DFT results

## bare Ru(0001) versus 4H-SiC(0001), with one OH on each top Si atom, initial uptake of tricarbonyl(trimethylenemethane)ruthenium after the inhibitor (dimethylamino)trimethylsilane (100 Pa; a full layer wherever it stays), precursor at 10 Pa
transition-state theory on r²SCAN+rVV10 (no better than guessing on published processes) results
remark: this method missed its lab check on sticking probabilities; first steps on ideal surfaces, not a film's selectivity; this approach missed its lab check on selectivity; uptake on Ru(0001) is rough; uptake on hydroxylated SiC may be too high
log10 of the uptake rate on Ru(0001) over that on hydroxylated SiC at 150 °C: 6.5
log10 of the uptake rate on Ru(0001) over that on hydroxylated SiC at 250 °C: 4.9
log10 of the uptake rate on Ru(0001) over that on hydroxylated SiC at 350 °C: 3.8